Computed values

crystal, space group, theory, bulk modulus [GPa]
ordered InP₀.₈As₀.₂, Imm2, GFN1-xTB (tight binding), 64